Simulation summary

Within RPBE on rescaled r2SCAN geometries, decohesion between adjacent (001) planes in nickel monosilicide (NiSi) in #62 (isostructural with MnP, b axis shortest and c longest, split between layers 0.93 Å apart to give two silicon-terminated surfaces) (remark: not checked against measurements) is found to have a relaxed cleavage energy (sum over both faces, 1×1 cell) of 3.41 J/m^2, an unrelaxed work of separation (both surfaces combined) of 3.59 J/m^2 and a σ_max of the rigid traction–separation curve (estimated at the r²SCAN peak position) of 26.4 GPa.
Within RPBE on rescaled r2SCAN geometries, decohesion between adjacent (11-20) planes in tantalum nitride (TaN) in #187 (WC-type phase, step-like cut, periodic cell of 2.88 × 10.17 Å²) (remark: not checked against measurements) is found to have a relaxed work of separation W_sep for the lowest-energy structure found with r2SCAN (both surfaces combined) of 5.09 J/m^2.
Cleavage on the (100) plane of Au in Fm-3m (cut between atomic planes 2.06 Å apart) was studied in r2SCAN (remark: not checked against measurements), where its relaxed cleavage energy (sum over both faces, 1×1 cell) equals 2.10 J/m^2, its unrelaxed work of separation (both surfaces combined) equals 2.11 J/m^2, its ideal cleavage strength (rigid separation) equals 14.7 GPa, its opening displacement at peak traction equals 0.53 angstrom and its unrelaxed cleavage energy per broken bond equals 0.28 eV.
Within r2SCAN on rescaled PBEsol geometries, cleavage fracture on a (0001) plane decorated with S_Co substitutional defects in cobalt (Co) in #194 (Γ_S = 4.78 nm⁻² (1 per 4 primitive 2D cells), cell charge q = 0, cleaved between atomic planes spaced by 1.98 Å) (remark: not checked against measurements) is found to have an ideal work of separation to form two relaxed surfaces of 2.73 J/m^2.
Decohesion between adjacent (101) planes in tungsten disilicide (WSi2) in #139 (C11b phase, cleavage between adjacent Si layers, interlayer spacing 0.98 Å) was studied in r2SCAN (remark: not checked against measurements), where its relaxed cleavage energy (sum over both faces, 1×1 cell) equals 4.55 J/m^2, its unrelaxed work of separation (both surfaces combined) equals 4.85 J/m^2, its ideal cleavage strength (rigid separation) equals 41.6 GPa, its opening displacement at peak traction equals 0.55 angstrom and its unrelaxed cleavage energy per broken bond equals 0.59 eV.
Within PBEsol on rescaled r2SCAN geometries, cleavage fracture on a (111) plane decorated with P_Al substitutional defects in aluminum (Al) in #225 (Γ_P = 3.63 nm⁻² (1 per 4 primitive 2D cells), cell charge q = 0, cleaved between atomic planes spaced by 2.30 Å) (remark: not checked against measurements) is found to have an ideal work of separation to form two relaxed surfaces of 1.611 J/m^2.
Within r2SCAN+rVV10 on r2SCAN geometries, decohesion between adjacent (100) planes in tantalum carbide (TaC) in #225 (cleavage across an interplanar gap of 2.23 Å, exposing Ta and C atoms on each side) (remark: not checked against measurements) is found to have a relaxed cleavage energy (sum over both faces, 1×1 cell) of 4.00 J/m^2, an unrelaxed work of separation (both surfaces combined) of 4.93 J/m^2 and a σ_max of the rigid traction–separation curve (estimated at the r²SCAN peak position) of 38.8 GPa.
Within r2SCAN+rVV10 on r2SCAN geometries, decohesion between adjacent (11-20) planes in beryllium (Be) in #194 (cleaved between atomic layers spaced 1.13 Å apart) (remark: not checked against measurements) is found to have a relaxed cleavage energy (sum over both faces, 1×1 cell) of 4.73 J/m^2, an unrelaxed work of separation (both surfaces combined) of 4.86 J/m^2 and a σ_max of the rigid traction–separation curve (estimated at the r²SCAN peak position) of 35.5 GPa.
Within r2SCAN, decohesion between adjacent (100) planes in cobalt disilicide (CoSi2) in #225 (fluorite-type structure, with a stepped cut in a cell of 5.31 × 5.31 Å) (remark: not checked against measurements; r2SCAN probably overstates the clean faces' magnetism) is found to have a relaxed work of separation W_sep for the lowest-energy structure found with r2SCAN (both surfaces combined) of 4.93 J/m^2.
Within RPBE on rescaled r2SCAN geometries, cleavage fracture on a (111) plane decorated with Be_Rh substitutional defects in rhodium (Rh) in #225 (Γ_Be = 4.0 nm⁻² (1 per 4 primitive 2D cells), cell charge q = 0, cleaved between atomic planes spaced by 2.19 Å) (remark: not checked against measurements; may be of another magnetic state) is found to have an ideal work of separation to form two relaxed surfaces of 3.64 J/m^2.
Within r2SCAN+rVV10 on r2SCAN geometries, cleavage through a sheet of Be on Cu sites in the (111) plane of Cu in Fm-3m (4.52 Be per nm² or 1 per 4 primitive cells of the plane, neutral cell, cut between atomic planes 2.06 Å apart) (remark: not checked against measurements) is found to have an ideal work of separation to form two relaxed surfaces of 3.77 J/m^2.
Cleavage on the (01-12) plane of AlN in P63mc (wurtzite structure, a corrugated cut whose sides interlock by 0.61 Å, with N outermost on both sides) was studied in r2SCAN (remark: not checked against measurements; may depend on the slab's thickness), where its relaxed cleavage energy (sum over both faces, 1×1 cell) equals 7.59 J/m^2.
Within r2SCAN, decohesion between adjacent (110) planes in scandium trialuminide (Al3Sc) in #221 (L12 structure, cut between atomic planes 1.44 Å apart, with Al and Sc outermost on one side and Al on the other) (remark: not checked against measurements) is found to have a relaxed cleavage energy (sum over both faces, 1×1 cell) of 3.14 J/m^2, an unrelaxed work of separation (both surfaces combined) of 3.27 J/m^2, an ideal cleavage strength (rigid separation) of 20.0 GPa, an opening displacement at peak traction of 0.6 angstrom and an unrelaxed cleavage energy per broken bond of 0.40 eV.
Within HSE06 on r2SCAN geometries, decohesion between adjacent (110) planes in boron nitride (BN) in #216 (cleavage across an interplanar gap of 1.28 Å, exposing B and N atoms on each side) (remark: not checked against measurements) is found to have a relaxed cleavage energy (sum over both faces, 1×1 cell) of 6.01 J/m^2.
Decohesion between adjacent (310) planes in iridium (Ir) in #225 (cleaved along a stepped path, lateral cell parameters 7.19 Å, 7.19 Å and 115°) was studied in r2SCAN+rVV10 on r2SCAN geometries (remark: not checked against measurements), where its relaxed work of separation W_sep for the lowest-energy structure found with r2SCAN (both surfaces combined) equals 7.48 J/m^2.
Within r2SCAN+rVV10 on r2SCAN geometries, decohesion between adjacent (110) planes in molybdenum disilicide (MoSi2) in #139 (C11b-type, cleavage between two mixed Mo–Si planes spaced 2.26 Å apart) (remark: not checked against measurements) is found to have a relaxed cleavage energy (sum over both faces, 1×1 cell) of 5.16 J/m^2, an unrelaxed work of separation (both surfaces combined) of 5.31 J/m^2 and a σ_max of the rigid traction–separation curve (estimated at the r²SCAN peak position) of 37.0 GPa.
Within RPBE on rescaled r2SCAN geometries, cleavage fracture on a (0001) plane decorated with Be_Ru substitutional defects in ruthenium (Ru) in #194 (Γ_Be = 3.95 nm⁻² (1 per 4 primitive 2D cells), cell charge q = 0, cleaved between atomic planes spaced by 2.13 Å) (remark: not checked against measurements) is found to have an ideal work of separation to form two relaxed surfaces of 4.44 J/m^2.
Within r2SCAN, decohesion between adjacent (110) planes in calcium fluoride (CaF2) in #225 (fluorite phase, cleavage across a 1.92 Å interlayer gap, exposing calcium and fluorine on each face) (remark: not checked against measurements) is found to have a relaxed cleavage energy (sum over both faces, 1×1 cell) of 1.486 J/m^2, an unrelaxed work of separation (both surfaces combined) of 1.738 J/m^2, an ideal cleavage strength (rigid separation) of 12.3 GPa, an opening displacement at peak traction of 0.49 angstrom and an unrelaxed cleavage energy per broken bond of 0.28 eV.
Within r2SCAN+rVV10 on r2SCAN geometries, cleavage fracture on a (111) plane decorated with Ru_Pt substitutional defects in platinum (Pt) in #225 (Γ_Ru = 3.72 nm⁻² (1 per 4 primitive 2D cells), cell charge q = 0, cleaved between atomic planes spaced by 2.27 Å) (remark: not checked against measurements) is found to have an ideal work of separation to form two relaxed surfaces of 4.51 J/m^2.
Within r2SCAN+rVV10 on r2SCAN geometries, cleavage on the (001) plane of TiSi2 in Fddd (C54 structure, axes b < a < c, cut between atomic planes 2.13 Å apart, with Ti and Si outermost on both sides) (remark: not checked against measurements) is found to have a relaxed cleavage energy (sum over both faces, 1×1 cell) of 4.49 J/m^2, an unrelaxed work of separation (both surfaces combined) of 4.53 J/m^2 and a σ_max of the rigid traction–separation curve (estimated at the r²SCAN peak position) of 36.6 GPa.
Cleavage on the (311) plane of MgO in Fm-3m (with a stepped cut in a cell of 5.14 × 5.93 Å at 107°) was studied in r2SCAN (remark: not checked against measurements; may depend on the slab's thickness), where its relaxed work of separation W_sep for the lowest-energy structure found with r2SCAN (both surfaces combined) equals 4.62 J/m^2.
Within r2SCAN+rVV10 on r2SCAN geometries, decohesion between adjacent (100) planes in lithium fluoride (LiF) in #225 (cleavage across an interplanar gap of 1.99 Å, exposing Li and F atoms on each side) (remark: not checked against measurements) is found to have a relaxed cleavage energy (sum over both faces, 1×1 cell) of 1.114 J/m^2, an unrelaxed work of separation (both surfaces combined) of 1.15 J/m^2 and a σ_max of the rigid traction–separation curve (estimated at the r²SCAN peak position) of 9.90 GPa.
Within PBEsol on rescaled r2SCAN geometries, decohesion between adjacent (-111) planes in hafnium oxide (HfO2) in #14 (baddeleyite polymorph, lattice parameters a < b < c, monoclinic angle 100°, split between atomic planes spaced by 0.67 Å to give two oxygen-terminated surfaces) (remark: not checked against measurements) is found to have a relaxed cleavage energy (sum over both faces, 1×1 cell) of 2.36 J/m^2, an unrelaxed work of separation (both surfaces combined) of 3.20 J/m^2 and a σ_max of the rigid traction–separation curve (estimated at the r²SCAN peak position) of 27.5 GPa.
Within HSE06 on r2SCAN geometries, cleavage on the (110) plane of GaP in F-43m (cut between atomic planes 1.93 Å apart, with Ga and P outermost on both sides) (remark: not checked against measurements) is found to have a relaxed cleavage energy (sum over both faces, 1×1 cell) of 1.722 J/m^2.
Decohesion between adjacent (11-20) planes in lithium niobate (LiNbO3) in #161 (LiNbO3-type structure, a corrugated cut whose sides interlock by 0.73 Å, with O outermost on both sides) was studied in HSE06 on r2SCAN geometries (remark: not checked against measurements; a lower structure may be missing), where its relaxed cleavage energy (sum over both faces, 1×1 cell) equals 2.06 J/m^2.
Within r2SCAN on rescaled PBEsol geometries, cleavage fracture on a (110) plane decorated with Pd_Fe substitutional defects in iron (Fe) in #229 (Γ_Pd = 4.55 nm⁻² (1 per 4 primitive 2D cells), cell charge q = 0, cleaved between atomic planes spaced by 1.97 Å) (remark: not checked against measurements) is found to have an ideal work of separation to form two relaxed surfaces of 4.64 J/m^2.
Within PBEsol on rescaled r2SCAN geometries, decohesion between adjacent (111) planes in ruthenium aluminide (RuAl) in #221 (cleaved with a step, in-plane cell dimensions 4.22 × 7.30 Å) (remark: not checked against measurements; may be of another magnetic state) is found to have a relaxed work of separation W_sep for the lowest-energy structure found with r2SCAN (both surfaces combined) of 5.98 J/m^2.
Decohesion between adjacent (10-10) planes in carbon (C) in #194 (layered graphitic form, each fracture surface keeping part of the same atomic plane) was studied in rev-vdW-DF2 on rescaled r2SCAN+rVV10 geometries (remark: not checked against measurements; may depend on the slab's thickness), where its relaxed cleavage energy (sum over both faces, 1×1 cell) equals 6.04 J/m^2.
Cleavage on the (211) plane of Si in Fd-3m (a cut that shares one atomic plane's atoms between the two sides) was studied in HSE06 on r2SCAN geometries (remark: not checked against measurements; may depend on the slab's thickness; the slab may have begun to change phase, so it may depend on the thickness), where its relaxed cleavage energy (sum over both faces, 1×1 cell) equals 3.38 J/m^2.
Decohesion between adjacent (111) planes in silver (Ag) in #225 (cleaved between atomic layers spaced 2.37 Å apart) was studied in PBEsol on rescaled r2SCAN geometries (remark: not checked against measurements), where its relaxed cleavage energy (sum over both faces, 1×1 cell) equals 2.03 J/m^2, its unrelaxed work of separation (both surfaces combined) equals 2.03 J/m^2 and its σ_max of the rigid traction–separation curve (estimated at the r²SCAN peak position) equals 14.2 GPa.
Decohesion between adjacent (110) planes in zirconium carbide (ZrC) in #225 (cleaved with a step, in-plane cell dimensions 4.71 × 6.66 Å) was studied in RPBE on rescaled r2SCAN geometries (remark: not checked against measurements), where its relaxed work of separation W_sep for the lowest-energy structure found with r2SCAN (both surfaces combined) equals 4.39 J/m^2.
Cleavage on the (111) plane of SiC in F-43m (cut between atomic planes 1.89 Å apart, with Si outermost on one side and C on the other) was studied in HSE06 on r2SCAN geometries (remark: not checked against measurements; may be of another magnetic state; may depend on the slab's thickness), where its relaxed cleavage energy (sum over both faces, 1×1 cell) equals 7.17 J/m^2.